First-principles data

## acetone adsorbed on bare Ir(111), coverage 0.98 per nm², intact
vdW-DF2 results
shortest O-Ir bond length between adsorbate and surface: 2.28 angstrom